Computed values

[DFT-PBE] Ca2YSbO6 in P21/c: V/N = 13.4 Å³/atom
[r2SCAN+rVV10] ClF5PbSn2 in Cm: V/N = 17.9 Å³/atom
[r2SCAN+rVV10] AgBiTe2 in P212121: bulk modulus = 40 GPa
[DFT (r2SCAN)] IrLu2O5 in C2/m: V/N = 12.7 Å³/atom